DFT results

Within DFT (r2SCAN), CoCuGa₂ (P4/mmm) is found to have an ε2^inter(0.5 eV) of 52, an ε2^inter(0.75 eV) of 26, an ε2^inter(1 eV) of 25, an ε2^inter(1.25 eV) of 28, an ε2^inter(1.5 eV) of 22 and an ε2^inter(2 eV) of 18. MnCuGaAl (Pmmm) was studied in DFT (r2SCAN), where its ε2^inter(3 eV) equals 12 and its ε2^inter(5 eV) equals 12.